Compound	Space group	System	Theory	Remark	Result
ordered Ga₀.₁₂₅Al₀.₈₇₅N	Cm	Co_Al, chemically ordered alloy, host site 2a with 4-fold N coordination, d_avg = 1.90 Å, in the growth limit that most favors the defect, μ_Co = -0.12 eV and μ_Al = -2.23 eV vs. the elements	r2SCAN with HSE06 band edges	not checked against measurements	formation energy with Fermi level at valence band top (charge +2) 1.09 eV; formation energy with Fermi level at valence band top (charge +1) 1.50 eV; formation energy with Fermi level at valence band top (charge 0) 2.58 eV; formation energy with Fermi level at valence band top (charge -1) 4.97 eV; formation energy with Fermi level at valence band top (charge -2) 10.27 eV; formation energy with Fermi level in mid gap 2.36 eV
InAs	-	Li_In, growth conditions chosen to minimise the dopant's formation energy, chemical potentials of -1.14 eV (Li) and -0.72 eV (In) referenced to the elements	r2SCAN+rVV10 with HSE06 band edges	not checked against measurements	formation energy with Fermi level at valence band top (charge -2) 2.19 eV; formation energy with Fermi level in mid gap 1.76 eV
GaN	-	Asᵢ, at the chemical-potential limit giving the lowest formation energy, Δμ(As) = -0.63 eV (elemental reference)	r2SCAN with HSE06 band edges	a lower state may be missing; not checked against measurements	formation energy with Fermi level at valence band top (charge +2) 5.85 eV; formation energy with Fermi level at valence band top (charge +1) 6.96 eV; formation energy with Fermi level at valence band top (charge 0) 8.81 eV; formation energy with Fermi level at valence band top (charge -1) 11.60 eV; formation energy with Fermi level in mid gap 8.56 eV
cubic SrTiO3	Pm-3m	H on O's site, in the growth that favours it most, with chemical potentials relative to the elements of -0.71 eV for H and -5.39 eV for O	r2SCAN with HSE06 band edges	not checked against measurements	formation energy with Fermi level at valence band top (charge +1) -3.55 eV; formation energy with Fermi level in mid gap -1.89 eV
monoclinic ZrO₂	-	Clᵢ, at the chemical-potential limit giving the lowest formation energy, Δμ(Cl) = -1.2 eV (elemental reference)	r2SCAN with HSE06 band edges	a lower state may be missing; not checked against measurements	formation energy with Fermi level at valence band top (charge +2) 2.33 eV; formation energy with Fermi level at valence band top (charge +1) 3.62 eV; formation energy with Fermi level at valence band top (charge 0) 5.41 eV; formation energy with Fermi level at valence band top (charge -1) 7.29 eV; formation energy with Fermi level in mid gap 4.69 eV
trigonal Te	P3₁21	Znᵢ, at the chemical-potential limit giving the lowest formation energy, Δμ(Zn) = -1.07 eV (elemental reference)	r2SCAN+rVV10 with HSE06 band edges	an unsure finite-size correction; a lower state may be missing; not checked against measurements	formation energy with Fermi level at valence band top (charge +2) 1.02 eV; formation energy with Fermi level at valence band top (charge +1) 1.51 eV; formation energy with Fermi level at valence band top (charge 0) 1.83 eV; formation energy with Fermi level in mid gap 1.63 eV
4H-SiC	-	Zr_C, at the 2a Wyckoff position, CN = 4 (Si), d_avg = 1.89 Å, growth conditions most favourable for incorporation, Δμ(Zr) = -1.96 eV, Δμ(C) = -0.58 eV, zero = pure element	r2SCAN with HSE06 band edges	not converged with the cell's size; not checked against measurements	formation energy with Fermi level at valence band top (charge +2) 6.78 eV; formation energy with Fermi level at valence band top (charge +1) 8.50 eV; formation energy with Fermi level at valence band top (charge 0) 11.03 eV; formation energy with Fermi level at valence band top (charge -1) 13.88 eV; formation energy with Fermi level at valence band top (charge -2) 17.34 eV; formation energy with Fermi level in mid gap 9.92 eV
As2Se3	C2/m	F on Se's site, on the 4i site with 3 As neighbours at a mean 2.64 Å, in the growth that favours it most, with chemical potentials relative to the elements of -3.07 eV for F and -0.2 eV for Se	r2SCAN+rVV10 with HSE06 band edges	not checked against measurements	formation energy with Fermi level at valence band top (charge +1) 0.19 eV; formation energy with Fermi level at valence band top (charge 0) 1.13 eV; formation energy with Fermi level at valence band top (charge -1) 1.39 eV; formation energy with Fermi level in mid gap 0.72 eV